## zinc-blende phase of Al0.75Sc0.25N in which beryllium substitution for 12.5% of the cations is compensated by vacancies on 4.17% of the nitrogen sublattice, stress-free, one quasi-random Al30Sc12Be6N46 cell
DFT-LDA results
remark: not checked against measurements
total energy difference with respect to the wurtzite phase: 80.6 meV per formula unit

## zinc and silicon co-doped zinc blende GaN, 8.33 at.% Zn and 8.33 at.% Si on the cation sublattice, stress-free, one quasi-random Ga40Zn4Si4N48 cell
DFT-LDA results
remark: not checked against measurements
total energy difference with respect to the wurtzite phase: -16.6 meV per formula unit